First-principles data

ordered Zr<sub>0.5</sub>Ti<sub>0.5</sub>Cl<sub>4</sub> (space group P2)
functional: PBE+D3(BJ)
bulk modulus: 13 GPa

PbSnSe2 (space group R-3m), (11-20) surface, 4.3 Å film
functional: PBEsol
ionization potential: 4.67 eV

WSeTe (space group Cm), neutral tungsten monovacancy (next to 2 Se and 4 Te), 24-atom cell, from the pure elements
functional: rev-vdW-DF2
remark: doubtful: it includes the strain energy of another functional's geometry
formation energy: 2.14 eV

Pt<sub>2</sub>Ga<sub>3</sub> (space group P-3m1), (0001) face, 15.8 Å film
functional: PET-OMAD-S (machine-learned potential)
surface energy: 1.13 J/m²

bcc niobium metal, (111) face, 6.7 Å film
functional: optB88-vdW
work function: 3.81 eV
measured: work function = 4.36 eV (bcc, single crystal, (111) face)

FeCo<sub>2</sub>Ni<sub>2</sub> (space group C2/m), (100) face, 7.1 Å film
functional: MEAM (force field)
surface energy: 2.06 J/m²

Hf<sub>2</sub>SnS<sub>6</sub> (space group C2/m)
functional: r2SCAN+D3(BJ)
formation energy: -1.42 eV per atom

HfSeTe, chlorine at the tellurium position in a sheet, 14.3% Cl
functional: PBE
remark: doubtful
work function: 4.54 eV

CoAuSi2 (space group Pmn21), (010) surface, 5.5 Å film
functional: PBEsol
work function: 5.07 eV

FeB-type TiSi (space group Pnma), (001) surface, 7.4 Å film
functional: PBEsol
density of states within about 0.2 eV of the Fermi level: 1.038 states/eV per atom

Zr<sub>2</sub>Au (space group I4/mmm), (101) face, 6.3 Å film
functional: PBEsol
density of states within about 0.2 eV of the Fermi level: 1.154 states/eV per atom

Ga<sub>3</sub>As<sub>2</sub>Sb (space group Imm2), (100) face, 4.1 Å film
functional: HSE06@PBE
ionization potential: 5.41 eV

SnGeSe2 (space group Pmc21)
functional: rev-vdW-DF2
theoretical band gap: 0.60 eV

BiSi<sub>2</sub>TaO<sub>8</sub> (space group I-4m2), (100) face, 3.4 Å film
functional: HSE06@PBE
theoretical band gap: 3.36 eV

HfTiO4 (space group C2/m), (110) surface, 10.9 Å film
functional: PBE
ionization potential: 7.24 eV

NiAs-type ScTe (space group P63/mmc), Y substituting for Sc, under +1% of biaxial strain in the (0001) plane, 1 in 18
functional: LDA
remark: doubtful: it includes the strain energy of another functional's geometry
substitution energy: -0.21 eV

Ni<sub>2</sub>MnGa (space group I4/mmm)
functional: PBEsol
lattice constant a: 3.731 Å
lattice constant c: 6.663 Å
density: 8.667 g/cm³
mean distance to the nearest neighbour: 2.501 Å
shortest distance between two atoms: 2.501 Å
measured: a = 3.852, c = 6.58 Å (non-modulated tetragonal martensite); Ni2MnGa (L21, Fm-3m): density = 8.13 g/cm³ (powder, X-ray density from cell 5.825 A, X-ray diffraction)

zinc-blende GaAs (space group F-43m)
functional: HSE06@PBE
theoretical smallest direct gap: 0.770 eV
measured: band gap = 1.4 eV (cubic, 298 K)

PbCdSnTe<sub>2</sub>Se (space group Cm)
functional: PET-OMat-S (machine-learned potential)
volume: 31.2 Å³ per atom

ScSbSe<sub>2</sub>Te, two-dimensional crystal
functional: LDA
remark: doubtful
ionization potential: 6.38 eV

MgGa3 (space group P63/mmc), neutral Mg vacancy, 24-atom cell
functional: PBEsol
remark: doubtful
density of states within about 0.4 eV of the Fermi level: 0.394 states/eV per atom

FeScO3 (space group R32), neutral O vacancy (next to 2 Fe), 40-atom cell
functional: PBEsol0
remark: doubtful
theoretical widest gap near the Fermi level: 2.405 eV

wurtzite CdS (space group P63mc), (10-10) surface, 3.6 Å film
functional: r2SCAN
theoretical band gap: 2.39 eV
measured: bulk CdS (P63mc): band gap = 2.4 eV (295 K)

CuBi (space group P6<sub>3</sub>/mmc), magnesium at the bismuth position, 1 in 16
functional: PBEsol
substitution energy: -0.34 eV